bare GaAs(110), reaction Bi(CH3)3(g) → Bi(CH3)2* + CH3* (dissociative adsorption; Bi(CH3)2 goes to the As atom and CH3 to the Ga atom) at two bonded surface atoms (bare Ga and bare As), 1.35 nm² supercell / RPBE//r²SCAN+rVV10 (remark: not checked against measurements) / binding energy before reaction (negative if bound) 0.05 eV / reaction energy ΔE, separated reactants → product -0.39 eV
a-Ga-Zn-O (cation ratio Ga:Zn = 1:1), Zn atom (bonded to 5 O; to 4 O without the defect; 3.98 Å from the defect) at interstitial H (charge -1; as H on metal; nearest metals Zn at 1.7 Å, Zn at 1.8 Å, Ga at 3.0 Å, Ga at 3.1 Å and Ga at 3.1 Å) / DFT-r2SCAN (remark: such values missed their lab check; a learned potential made the glass; usually not the lowest form at this charge) / ⁶⁷Zn quadrupole coupling constant (C_Q) -30.0 MHz / ηQ 0.85
a-In-Zn-O (cation ratio In:Zn = 1:3), Zn atom (bonded to 5 O; 3.98 Å from the defect) at an O vacancy with one H 2.2 Å away (charge -1; as H on metal; the missing O was bonded to 1 In and 3 Zn; the metals nearest to the vacant site are Zn at 1.6 Å, In at 1.9 Å, Zn at 2.1 Å, Zn at 2.2 Å and Zn at 3.2 Å) / LAK on r²SCAN geometries (remark: such values missed their lab check; a learned potential made the glass; the structure isn't a minimum in HSE06; it may ionize in a larger cell; metals trap two of the electrons, and in HSE06 such forms are almost never as stable as charge +1) / ⁶⁷Zn quadrupole coupling constant (C_Q) 17.7 MHz
TiSi in Pnma, dissolved Li, rich limits set by the pure elements or spontaneous vacancies, ignoring other compounds / DFT-r2SCAN (remark: this method missed its lab check) / Ti-rich equilibrium activation enthalpy of diffusion via V_Si, with its most stable site as the zero of energy 3.71 eV / Si-rich equilibrium activation enthalpy of diffusion via V_Si, with its most stable site as the zero of energy 6.99 eV
interstitial H near SiO2-covered polar faces of Al0.25Ga0.75N, interface 1, a-SiO2 on the metal face of Al0.25Ga0.75N(0001), 1.5 Å into the SiO2, charge +1: bonded to 1 O, charge -1: bonded to 1 Ga / TASK (remark: one site in one model; the H stays a proton, with its electrons on the stack's own atoms; the same calculation in HSE06 missed its lab check) / disproportionation energy U_eff for 2 D^q → D^(q+1) + D^(q−1), q = 0 -2.26 eV
1T-hafnium disulfide in #164, Si-for-S substitution, best-case growth conditions for incorporation, μ_Si = -0.34 eV and μ_S = -1.85 eV with the elemental standard states as zero / r²SCAN+rVV10 with HSE06 band edges (remark: not converged with the cell's size; not checked against measurements) / formation energy at the VBM for charge state +3 -0.56 eV
the reaction HfNI3* + H* → HfNI2* + HI* on Hf/N-terminated HfN(100) / optB88-vdW//rev-vdW-DF2 (remark: the same calculation in rev-vdW-DF2 missed its lab check; freeing the products takes more than this barrier; a much lower path may exist; the path's real top is probably higher; only an estimate, as no saddle converged; a reactant or product has no intact minimum) / activation energy relative to the separately adsorbed reactants 2.57 eV
in-plane migration of the substitutional Pd plus Ni-site vacancy pair along the Σ3 (111)[1-10] symmetric tilt boundary of NiAl with the CsCl structure / DFT-PBEsol (remark: not checked against measurements; a lower path may exist) / Em along [1-10] 2.60 eV / Em along [11-2] 2.60 eV / excess migration barrier over bulk for the easiest direction 0.02 eV / migration barrier in the easiest direction minus the bulk's, plus the segregation energy -0.39 eV